First-principles data

Within r2SCAN+rVV10, Sn [No. 96] is found to have an energy of formation of 0.06 eV per atom. In experiments on Sn (grey, Fd-3m), the formation enthalpy is -2.09 kJ/mol (298 K, relative to white Sn).
Within r2SCAN, Lu2TiO5 [Cmcm] is found to have a volume of 13.9 Å³ per atom.
Within r2SCAN, double perovskite LiBa₂IO₆ is found to have a net moment of 0.00 μB per atom.
Within an optimally tuned hybrid (PBE-based, with a spin-orbit correction), CuAl₂PN₄ [No. 121] is found to have a calculated excess of the least direct gap over the band gap, by the optimally tuned hybrid of 1.08 eV.
Within r2SCAN, against HSE06's band edges, Te on S's site in HfZrO2S2 [P21] is found to have a defect's donor level, below the conduction-band bottom of 3.10 eV, a defect's deepest level, from the nearer band edge of 0.54 eV, a peak of the defect's emission of 2.61 eV and a defect's classical barrier to capture of 3.47 eV.
Within r2SCAN, the Mn-Pt compound MnPt₄ [No. 10] is found to have a density of 18.38 g/cm³, an energy above competing phases of 50 meV/atom, a cohesive energy of 5.56 eV/atom and a states at Fermi level of 0.94 per eV per atom.
Within r2SCAN, Au7Hg [P-6m2] is found to have an energy of formation of 0.02 eV per atom.
Hf₂Zn₂GeSi [No. 12] was studied in r2SCAN, where its energy of formation equals -0.48 eV per atom.
Within r2SCAN, protactinium zirconium nitride (Pa₂ZrN₃) [No. 164] is found to have a density of 11.75 g/cm³, an energy above competing phases of 22 meV/atom, a cohesive energy of 7.29 eV/atom and a states at Fermi level of 0.43 per eV per atom.
Cu₁₄Hg₃Si₇Se₂₄ [No. 1] was studied in r2SCANh, where its energy of formation equals -0.36 eV per atom.
τ1-Fe₃Al₃Si₂ was studied in r2SCAN, where its calculated band gap equals 0.00 eV.
Within r2SCAN, LaHf2N3 [P63mc] is found to have a surface energy of the lowest termination of the easiest face of 1.50 J/m² and a work function of the lowest termination of the easiest face of 2.72 eV.
Na(HNO₃)₃(NO₃) [No. 146] was studied in r2SCAN+rVV10, where its density equals 1.95 g/cm³, its energy above competing phases equals 24 meV/atom and its cohesive energy equals 3.69 eV/atom.
Within r2SCAN+rVV10, the Ca-La-Cu compound Ca₂LaCu₄ [No. 166] is found to have a bulk modulus of 40 GPa.
The Va_Be⁰ defect in BeCN₂ [No. 36] was studied in r2SCAN, where its change of the net moment by a vacancy equals 2 μB.
sodium tantalum tungsten nitride (NaTaW₂N₄) [No. 194] was studied in r2SCAN, where its bulk modulus equals 249 GPa.